[rev-vdW-DF2] SiCl3I adsorbed on Si-terminated C54-TiSi2(111): longest Cl-Si bond length within the adsorbate = 2.05 Å, Si-I bond length within the adsorbate = 2.44 Å
[rev-vdW-DF2] cyclo[CH2CHCHCHCHCH] adsorbed on Mo/Si-terminated tetragonal MoSi2(110): net Bader charge on the adsorbate = -1.38 e, work function change on adsorption (one adsorbate per 1.25 nm²) = -0.48 eV, highest harmonic wavenumber of the adsorbate = 3092 cm-1
[r2SCAN] single added Cu atom in borophosphosilicate glass of composition B:P:Si = 3:2:14, q = 0 e, averaged over the simulation cells (remark: not checked against measurements; the glass is a bond-switching model): barrier to migrate 10 Å from its lowest site = 1.15 eV
[PBEsol] W (space group #229), (110)-oriented surface, without surface reconstruction (remark: not checked against measurements): surface energy = 3.58 J/m2; vs observed: W (Im-3m): mean surface energy 2.9 J/m²
[DD-RSH-CAM] anatase TiO2, Ru_i (remark: the guest may have taken a host atom's site): distance from the Ru atom to its nearest neighbour, O (charge +5) = 1.84 Å, distance from the Ru atom to its nearest neighbour, O (charge +4) = 1.91 Å
[HSE06] tetragonal (P42/nmc) ZrO2 doped with 18.8 at.% Ce (cation basis), zero pressure, one Zr26Ce6O64 SQS (remark: not checked against measurements): mean optical permittivity = 4.92
[r2SCAN] amorphous 1:1:2 indium-gallium-zinc oxide, O atom (bonded to 1 In and 3 Zn; 2.63 Å from the defect) at an O vacancy holding one H (charge -1; as H on metal; the missing O was bonded to 2 In and 2 Zn; nearest metals Zn at 1.6 Å, In at 1.9 Å, Zn at 2.3 Å, In at 2.8 Å and Zn at 3.5 Å) (remark: not checked against measurements; a learned potential made the glass; metals trap two of the electrons, and in HSE06 such forms are almost never as stable as charge +1; without the cell's charged background, about 0.2 eV higher per unit of positive charge; with the core hole its sign may differ): initial-state O 1s binding-energy shift (relative to its element's mean in the defect-free film) = 0.06 eV, initial-state O 1s binding-energy shift (relative to the same atom without the defect) = 0.04 eV
[HISS] near-interfacial V_O defect with one H atom added, a-Al2O3 on a-In3GaZn2O8, distance from interface 2 into the amorphous In3GaZn2O8: 0.6 Å (remark: one site in one model; a lower structure may be missing; not checked against measurements): binding energy (positive if bound) relative to a free H atom (Fermi level at the CBM of amorphous In3GaZn2O8) = 3.11 eV